DFT results

## orthorhombic K<sub>2</sub>CaTe<sub>2</sub> (Ibam)
r²SCAN+rVV10 results
calculated VBM–CBM gap: 2.76 eV

## rhombohedral FeVO<sub>3</sub> (R-3)
HSE06 results
calculated VBM–CBM gap: 1.65 eV

## Ti5W3In2 (P4/m)
r²SCAN results
calculated VBM–CBM gap: 0.00 eV

## monoclinic GaAlBN<sub>3</sub> (Cc)
r²SCAN results
calculated VBM–CBM gap: 4.15 eV